First-principles data

We ran LAK on r²SCAN geometries on bulk GaP (F-43m) in which 3.12% of the gallium sites are occupied by boron (impurity density 7.7×10²⁰ cm⁻³) (periodic charge-neutral doping, pristine r2SCAN lattice constants, SOC not included) (remark: the same calculation in HSE06 missed its lab check) and found that its calculated change in the band gap on doping (between the host-like band edges) is -0.046 eV.